Compound	Space group	System	Functional	net magnetization [μB per atom]
Sr₂CoWO₆	Fm3̄m	at p = 2 GPa	r²SCAN	0.3